Computed values

Al8P4Sb3As (R3m), -3% biaxial strain in the (0001) plane; PBEsol; out-of-plane strain ε⊥ for the (0001) orientation: 1.702 %
hafnium tantalum tungsten carbide (HfTa4W2C7) (R3m), biaxially strained by +1.5% in the (0001) plane; r2SCAN; out-of-plane strain ε⊥ for the (0001) orientation: -1.259 %
zinc indium aluminum oxide (Zn3InAlO6) (R3m), biaxially strained by +1% in the (0001) plane; PBE; out-of-plane strain ε⊥ for the (0001) orientation: -0.823 %
GeSb2S4 (R3m), biaxially strained by -0.75% in the (0001) plane; rev-vdW-DF2; out-of-plane strain ε⊥ for the (0001) orientation: 0.899 %
Hf2Zr2CN3 (R-3m), biaxially strained by +1.5% in the (0001) plane; PBE; out-of-plane strain ε⊥ for the (0001) orientation: -1.056 %
CuPt-ordered InGaAs2 (R3m), +1.2% biaxial strain in the (0001) plane; PBEsol; out-of-plane strain ε⊥ for the (0001) orientation: -0.652 %
magnesium sulfide (MgS) (P63mc), biaxially strained by +1% in the (0001) plane; PBEsol; out-of-plane strain ε⊥ for the (0001) orientation: -0.882 %
intermetallic RhCo (R-3m), biaxially strained by -1.5% in the (0001) plane; PBE; out-of-plane strain ε⊥ for the (0001) orientation: 0.786 %
PbSnSTe (R3m), biaxially strained by -1% in the (0001) plane; PBEsol; out-of-plane strain ε⊥ for the (0001) orientation: 1.080 %
Hg2PBr (R3m), biaxially strained by +3% in the (0001) plane; PBE+D3(BJ); out-of-plane strain ε⊥ for the (0001) orientation: -1.712 %
rhombohedral KNbO3 (R3m), biaxially strained by +1.6% in the (0001) plane; PBE; out-of-plane strain ε⊥ for the (0001) orientation: -0.632 %
intermetallic CuSn (P6/mmm), biaxially strained by -1.2% in the (0001) plane; PBEsol; out-of-plane strain ε⊥ for the (0001) orientation: 1.841 %
ordered GaAs0.6Sb0.4 (R3m), biaxially strained by -1% in the (0001) plane; PBE; out-of-plane strain ε⊥ for the (0001) orientation: 0.452 %
hcp La (P63/mmc), biaxially strained by -0.8% in the (0001) plane; r2SCAN; out-of-plane strain ε⊥ for the (0001) orientation: 0.498 %
GeBi3SbS7 (P3m1), biaxially strained by -3% in the (0001) plane; rev-vdW-DF2; out-of-plane strain ε⊥ for the (0001) orientation: 3.011 %
Nb4C3Hf (P63/mmc), +3% biaxial strain in the (0001) plane; PBEsol; out-of-plane strain ε⊥ for the (0001) orientation: -1.884 %
ordered In0.5GaAl0.5Se3 (R3), biaxially strained by +0.8% in the (0001) plane; PBEsol; out-of-plane strain ε⊥ for the (0001) orientation: -0.631 %
NbWSe3Te (P3m1), biaxially strained by +2% in the (0001) plane; rev-vdW-DF2; out-of-plane strain ε⊥ for the (0001) orientation: -0.905 %
intermetallic AlCu (P-6m2), biaxially strained by +0.8% in the (0001) plane; LDA; out-of-plane strain ε⊥ for the (0001) orientation: -0.523 %
Au3Ag4In5 (P3m1), +1% biaxial strain in the (0001) plane; PBE+D3(BJ); out-of-plane strain ε⊥ for the (0001) orientation: -1.286 %
SnGeSi8 (R3m), +0.75% biaxial strain in the (0001) plane; PBE; out-of-plane strain ε⊥ for the (0001) orientation: -0.297 %
ordered W0.25Mo0.75N (P-3m1), biaxially strained by +2% in the (0001) plane; PBE; out-of-plane strain ε⊥ for the (0001) orientation: -1.113 %
scandium indium oxide (ScInO3) (R3c), biaxially strained by -2.4% in the (0001) plane; PBEsol; out-of-plane strain ε⊥ for the (0001) orientation: 2.575 %
Ga2TeSe (R3m), -0.5% biaxial strain in the (0001) plane; PBE+D3(BJ); out-of-plane strain ε⊥ for the (0001) orientation: 0.368 %